an adlayer of Me-amd on Si-terminated IrSi(011) (axes b < a < c), 1.57 nm² cell, Me-amd: N,N'-dimethylacetamidinate by optB88-vdW//rev-vdW-DF2 (remark: not checked against measurements) => integral formation energy per adsorbate at 0.6 nm⁻² coverage, vs. CH₄(g), NH₃(g) and H₂(g) 2.33 eV, integral formation energy per adsorbate at 1.3 nm⁻² coverage, vs. CH₄(g), NH₃(g) and H₂(g) 2.37 eV, integral formation energy per adsorbate at 1.9 nm⁻² coverage, vs. CH₄(g), NH₃(g) and H₂(g) 2.46 eV, integral formation energy per adsorbate at 2.5 nm⁻² coverage, vs. CH₄(g), NH₃(g) and H₂(g) 2.49 eV, integral formation energy per adsorbate at 3.2 nm⁻² coverage, vs. CH₄(g), NH₃(g) and H₂(g) 2.70 eV, integral formation energy per adsorbate at 3.8 nm⁻² coverage, vs. CH₄(g), NH₃(g) and H₂(g) 2.97 eV
titanium mononitride, Cd_Ti center by PBEsol (remark: not checked against measurements) => isotropic elastic dipole (positive for lattice expansion) 12.8 eV